Simulation summary

Crystal; Space group; System; Functional; Remark; Result; experimental value
CsCl-type IrGa; Pm-3m; (110) surface, 4.3 Å film; r2SCAN; -; electron work function 4.98 eV; -
Ti₃NbN₄ (110) surface; P4/mmm, No. 123; d_slab = 8.6 Å; PBE; -; surface formation energy 1.18 J/m2; -
chalcopyrite CuInS2; I-42d; -; r2SCAN; -; "cell parameter a 5.521 Å; lattice parameter c 11.13 Å; crystallographic density Dx 4.748 g/cc; mean nearest-neighbor separation 2.356 Å; smallest interatomic separation 2.311 Å"; a = 5.528, c = 11.08 Å (chalcopyrite, 298 K), density 4.71 g/cm³ (chalcopyrite)
Be₃Zn₃S₄Se₂ (010) surface; Cm, No. 8; d_slab = 5.6 Å; PBE; -; "mean nearest-neighbor separation 2.136 Å; vertical distance between the film's topmost and bottommost nuclei 4.021 Å; smallest interatomic separation 2.021 Å"; -
MnNiAl₂ (110) surface; P4/mmm, No. 123; d_slab = 5.9 Å; PBE; doubtful: it includes the strain energy of another functional's geometry; surface formation energy 1.76 J/m2; -
ordered In₀.₇₅Ga₀.₂₅N; P3m1, No. 156; substitutional C impurity at the N site (CN) (site 2 of 4), x_C = 6.25%; PBE; -; "cell parameter a 3.490 Å; lattice parameter c 11.45 Å; average of the 4 shortest interatomic distances from the doping site 2.177 Å; lattice volume change on a per-atom basis 0.412 %"; -
graphite (C); P63/mmc; neutral C vacancy (site 1 of 2), 36-atom cell, from the pure elements; SCC-DFTB+LJ (tight binding); doubtful: it includes the strain energy of another functional's geometry; E_form 8.17 eV; -
chalcopyrite BeSnAs2; I-42d; (110) surface, 11.9 Å film; r2SCAN; -; ionization energy 5.14 eV; -
Sn6C5Ge; P3m1; P substituting for Sn (site 2 of 6), 1 in 18; r2SCAN; -; near-Fermi-level density of states (DOS, window half-width ≈ 0.4 eV) 0.135 states/eV per atom; -
Ga₃BiO₇; R3m, No. 160; -; PBE; -; V/N 12.8 Å³/atom; -
BaTi₂As₂O; P4/mmm, No. 123; neutral Ti on the As site (TiAs), 24-site supercell; PBE; -; "mean outward relaxation of the nearest neighbours around the defect -0.078 Å; maximum change in position of a host atom 0.226 Å"; -
manganese monoboride (MnB); -; thin (001)-oriented layer, t ≈ 8 Å, outermost Mn atoms replaced with Fe; revPBE; -; electron work function 4.44 eV; -